First-principles data

With r²SCAN+D3(BJ), we obtain for Zr4O4Te3S (space group Cm) a V/N of 18.8 Å^3/atom.

With PET-OMAD-S+D3(BJ) (machine-learned potential), we obtain for Al2SiSe (space group I-42d) a bulk modulus B of 65 GPa.

With PBEsol, we obtain for Co substituting for V in α-Sr2VO4 (space group I4/mmm) (1 in 5) a DOS within ~0.4 eV of EF of 0.291 states/eV per atom, a DOS spin polarization near EF of 62.42 %, a total spin moment ms of the cell of 2.994 μ_B and a maximum atom-resolved spin moment of 0.574 μ_B.

Calculations on an atomically thin sheet of CaGe2As2 (space group R-3m) (layer count 3) with LDA (remark: doubtful) yield an electron work function of 4.06 eV.